Simulation summary

Ga₂AlBN₄ (P4̄2m) / HSE06 / cell volume per atom: 9.5 Å³/atom
Na2Li2SrP2 (R-3m) / SG4 (remark: without LO-TO splitting) / ω_max(Γ): 386 cm⁻¹